Calculated properties

Crystal & Symmetry & Theory & Remark & Formation energy [eV per atom] \\
\hline
MgInN & P4/nmm & PET-MAD-S 1.6 (machine-learned potential) & doubtful: it includes the strain energy of another functional's geometry & -0.38 \\
BaAgSbO$_{4}$ & #112 & GGA-PBEsol & - & -1.41 \\
Hf$_{2}$SiGeO$_{8}$ & #51 & HSE & - & -2.86 \\
HgBe$_{3}$S$_{3}$Se & #25 & mBEEF & - & -0.80 \\
TaRh & P4/mmm & PET-OMat-S (machine-learned potential) & - & -0.47 \\
Cs$_{2}$ZnGeSe$_{4}$ & #125 & LDA & doubtful: it includes the strain energy of another functional's geometry & -0.82 \\
CuPtNi$_{2}$Al$_{2}$ & #38 & SCAN+rVV10 & doubtful: it includes the strain energy of another functional's geometry & -0.63 \\
Co8TiMn3Ga4 & Pm-3m & SevenNet-0 (machine-learned potential) & - & -0.32 \\